Calculated properties

Cu substituting for Ga in cubic GaP (charge 0, spin 1, about C3v symmetry, nucleus: Cu with 4 P at 2.27 to 2.32 Å, part of the defect and with the most spin) was studied in r2SCAN on HSE06 geometries (remark: not checked against measurements; sensitive to the k-mesh; rough, as it's sensitive to the k-mesh), where its ⁶³Cu quadrupole coupling constant C<sub>Q</sub> equals 41.9 MHz.

Mg on Al's site next to interstitial Cu in alpha-Al2O3 in R-3c (charge +1, spin 1/2, about C1 symmetry, nucleus: Cu with 6 O at 1.94 to 2.09 Å, 1 Mg at 2.20 Å and 1 Al at 2.26 Å, part of the defect and with the most spin) was studied in r2SCAN on HSE06 geometries (remark: not checked against measurements), where its ⁶³Cu quadrupole coupling constant C<sub>Q</sub> equals 110 MHz.